{"formula": "tetragonal MgH2", "case": "uniaxially strained by +1% along [110]", "xc": "DFT (PBEsol)", "length of lattice vector a [angstrom]": 4.496, "unit cell dimension c [angstrom]": 3.000, "crystallographic density Dx [g cm⁻³]": 1.442, "average distance from each atom to its closest neighbor [angstrom]": 1.935, "minimum first-shell distance around Mg [angstrom]": 1.927, "maximum distance from Mg to its first-shell neighbors [angstrom]": 1.953, "experiment": "unstrained MgH2 (P42/mnm): density = 1.44 g/cm³; unstrained MgH2 (α, rutile, P42/mnm): a = 4.501, c = 3.01 Å"}
{"formula": "PdTiSi", "sg": "P4/nmm", "xc": "DFT (PBEsol)", "average volume per atom [Å3/atom]": 15.2}
{"formula": "PtRuZrSi2", "sg": "I-4m2", "xc": "r2SCAN meta-GGA", "in-plane ρλ product [10⁻¹⁶ Ω m²]": 16.72, "(ρλ)_c [10⁻¹⁶ Ω m²]": 9.583, "isotropic Poisson ratio (VRH)": 0.287, "aggregate compressional wave velocity VP [km s⁻¹]": 6.021, "polycrystalline shear wave velocity [km s⁻¹]": 3.289, "Debye temperature from elastic wave velocities [K]": 437.4}
{"formula": "zinc-blende BP", "case": "at 4 GPa", "xc": "DFT-LDA", "conduction-band effective mass [mₑ]": 0.31, "experiment": "BP (zincblende, F-43m) at ambient pressure: electron mass = 0.67 m_e (300 K)"}